{"formula": "antipolar Pbca HfO2 (100) slab in vacuum (4 cation layers)", "case": "indexed on a 10.0 × 5.2 × 5.0 Å cell, bare", "xc": "one-shot HSE06 on r2SCAN+rVV10 orbitals and geometries", "remark": "not checked against measurements; it may have no barrier to the lower form; only metastable; the k-mesh can miss a band edge", "electron affinity (from the bulk band edge, mean of both faces) [eV]": 2.56}